B3LYP-D4/C-PCM with no outer waters run on aqueous [TiF2(OH)(H2O)3], octahedral, doublet finished: bond distance between Ti and F = 1.887 angstrom, Ti–OH distance = 1.947 angstrom, min. Ti–water bond length = 2.147 angstrom, length of the longest titanium–water bond = 2.334 angstrom